Simulation summary

| crystal | space group | case | theory | remark | closest cerium–nitrogen distance, charge state +3 [Å] | displacement of Ce from the lattice site in charge state +3 [Å] | closest cerium–nitrogen distance, charge state +2 [Å] | displacement of Ce from the lattice site in charge state +2 [Å] |
|---|---|---|---|---|---|---|---|---|
| tantalum(V) nitride | Cmcm | Ce-for-Ta substitution, Wyckoff position 4c, coordinated by 6 N at an average distance of 2.08 Å | r²SCAN | this charge state isn't settled | 2.26 | 0.29 | 2.26 | 0.26 |